Simulation summary

Compound  Symmetry  Theory  Result
Y3CoAl3Si2  P-62m  r²SCAN  field gradient Vzz (Al) -2.41 ×10²¹ V/m²; field gradient's asymmetry (Al) 0.17; quadrupole coupling size (Al) 8.53 MHz; highest NQR line (Al) 2.54 MHz; field gradient Vzz (Si) -3.52 ×10²¹ V/m²; field gradient's asymmetry (Si) 0.00
Li2MgSiO4  P21/c  r²SCAN  field gradient Vzz (Mg) 1.18 ×10²¹ V/m²; field gradient's asymmetry (Mg) 0.53; quadrupole coupling size (Mg) 5.68 MHz; highest NQR line (Mg) 1.62 MHz; field gradient Vzz (Si) -0.46 ×10²¹ V/m²; field gradient's asymmetry (Si) 0.53
potassium hexachlorotungstate(IV)  C2/m, No. 12  r²SCAN+U+rVV10  field gradient Vzz (K) -0.32 ×10²¹ V/m²; field gradient's asymmetry (K) 0.63; quadrupole coupling size (K) 0.464 MHz; highest NQR line (K) 0.246 MHz; field gradient Vzz (W) -27.0 ×10²¹ V/m²; field gradient's asymmetry (W) 0.83
NbO4Zr  Cmmm, No. 65  r²SCAN  field gradient Vzz (Zr) 5.76 ×10²¹ V/m²; field gradient's asymmetry (Zr) 0.79; quadrupole coupling size (Zr) 24.5 MHz; highest NQR line (Zr) 6.71 MHz; field gradient Vzz (Nb) -6.73 ×10²¹ V/m²; field gradient's asymmetry (Nb) 0.81
FOP  Pna21, No. 33  r²SCAN+rVV10  field gradient Vzz (P) -16.2 ×10²¹ V/m²; field gradient's asymmetry (P) 0.11; field gradient Vzz (O) 12.1 ×10²¹ V/m²; field gradient's asymmetry (O) 0.36; quadrupole coupling size (O) 7.49 MHz; highest NQR line (O) 2.19 MHz
BrF5Hg  C2/c, No. 15  r²SCAN+rVV10  field gradient Vzz (Br) -158 ×10²¹ V/m²; field gradient's asymmetry (Br) 0.01; quadrupole coupling size (Br) 1179 MHz; highest NQR line (Br) 589 MHz
F6NiRh  R-3, No. 148  r²SCAN+U  field gradient Vzz (Ni) 0.061 ×10²¹ V/m²; field gradient's asymmetry (Ni) 0.00; quadrupole coupling size (Ni) 0.240 MHz; highest NQR line (Ni) 0.120 MHz; field gradient Vzz (Rh) 22.9 ×10²¹ V/m²; field gradient's asymmetry (Rh) 0.00
CsSr2UO5  Immm  r²SCAN+U  field gradient Vzz (Cs) 15.2 ×10²¹ V/m²; field gradient's asymmetry (Cs) 0.20; quadrupole coupling size (Cs) 1.26 MHz; highest NQR line (Cs) 0.269 MHz; field gradient Vzz (Sr) 6.34 ×10²¹ V/m²; field gradient's asymmetry (Sr) 0.01
Bi2CaPd5  Immm, No. 71  r²SCAN  field gradient Vzz (Ca) 2.94 ×10²¹ V/m²; field gradient's asymmetry (Ca) 0.52; quadrupole coupling size (Ca) 2.90 MHz; highest NQR line (Ca) 0.603 MHz; field gradient Vzz (Bi) -51.8 ×10²¹ V/m²; field gradient's asymmetry (Bi) 0.32
I6In2PuTl  R3, No. 146  r²SCAN+U  field gradient Vzz (Tl) 2.70 ×10²¹ V/m²; field gradient's asymmetry (Tl) 0.25
FePd12Zr3  P4/mmm, No. 123  r²SCAN  field gradient Vzz (Fe) -0.71 ×10²¹ V/m²; field gradient's asymmetry (Fe) 0.11
Au3In3Sb  R-3, No. 148  r²SCAN  field gradient Vzz (In) 9.97 ×10²¹ V/m²; field gradient's asymmetry (In) 0.52; quadrupole coupling size (In) 186 MHz; highest NQR line (In) 30.3 MHz; field gradient Vzz (Sb) -14.1 ×10²¹ V/m²; field gradient's asymmetry (Sb) 0.00
Au3PdZn  P-1, No. 2  r²SCAN  field gradient Vzz (Pd) -3.73 ×10²¹ V/m²; field gradient's asymmetry (Pd) 0.67; quadrupole coupling size (Pd) 59.6 MHz; highest NQR line (Pd) 16.6 MHz; field gradient Vzz (Zn) -1.67 ×10²¹ V/m²; field gradient's asymmetry (Zn) 0.24
Pt2SrZn5  Immm, No. 71  r²SCAN  field gradient Vzz (Sr) 7.91 ×10²¹ V/m²; field gradient's asymmetry (Sr) 0.12; quadrupole coupling size (Sr) 58.3 MHz; highest NQR line (Sr) 9.71 MHz
CaZnSn  Pnma  r²SCAN  field gradient Vzz (Ca) 0.34 ×10²¹ V/m²; field gradient's asymmetry (Ca) 0.67; quadrupole coupling size (Ca) 0.336 MHz; highest NQR line (Ca) 0.069 MHz; field gradient Vzz (Zn) 2.95 ×10²¹ V/m²; field gradient's asymmetry (Zn) 0.17
Ag2CuY4Zn  R-3m, No. 166  r²SCAN  field gradient Vzz (Cu) 0.36 ×10²¹ V/m²; field gradient's asymmetry (Cu) 0.00; quadrupole coupling size (Cu) 1.92 MHz; highest NQR line (Cu) 0.961 MHz; field gradient Vzz (Ag) -0.03 ×10²¹ V/m²; field gradient Vzz (Zn) -0.53 ×10²¹ V/m²
Cs4H8K3Rb  R-3m, No. 166  r²SCAN+rVV10  field gradient Vzz (Rb) 2.97 ×10²¹ V/m²; field gradient's asymmetry (Rb) 0.00; quadrupole coupling size (Rb) 9.60 MHz; highest NQR line (Rb) 4.80 MHz; field gradient Vzz (K) 0.90 ×10²¹ V/m²; field gradient's asymmetry (K) 0.40
Pd3Se2Te2  C2/m, No. 12  r²SCAN  field gradient Vzz (Te) 4.61 ×10²¹ V/m²; field gradient's asymmetry (Te) 0.74; field gradient Vzz (Se) 4.18 ×10²¹ V/m²; field gradient's asymmetry (Se) 0.70
Br3NaTl  C2/c, No. 15  r²SCAN+rVV10  field gradient Vzz (Na) 0.72 ×10²¹ V/m²; field gradient's asymmetry (Na) 0.53; quadrupole coupling size (Na) 1.82 MHz; highest NQR line (Na) 0.952 MHz
Ag2Br2F  Pnma, No. 62  r²SCAN  field gradient Vzz (F) 10.5 ×10²¹ V/m²; field gradient's asymmetry (F) 0.79
Au7Cu5La  Imm2, No. 44  r²SCAN  field gradient Vzz (La) 1.28 ×10²¹ V/m²; field gradient's asymmetry (La) 0.44; quadrupole coupling size (La) 6.38 MHz; highest NQR line (La) 1.34 MHz
F3K2NbO2  Pnma, No. 62  r²SCAN  field gradient Vzz (Nb) -3.87 ×10²¹ V/m²; field gradient's asymmetry (Nb) 0.24; quadrupole coupling size (Nb) 29.9 MHz; highest NQR line (Nb) 4.96 MHz
Cu2Ni5Zn4  P-1, No. 2  r²SCAN  field gradient Vzz (Cu) -1.50 ×10²¹ V/m²; field gradient's asymmetry (Cu) 0.29; quadrupole coupling size (Cu) 7.97 MHz; highest NQR line (Cu) 4.04 MHz
Pd5SnAs  P4/mmm  r²SCAN  field gradient Vzz (Sn) 0.46 ×10²¹ V/m²; field gradient's asymmetry (Sn) 0.00; field gradient Vzz (As) 1.76 ×10²¹ V/m²; field gradient's asymmetry (As) 0.00; quadrupole coupling size (As) 13.2 MHz; highest NQR line (As) 6.62 MHz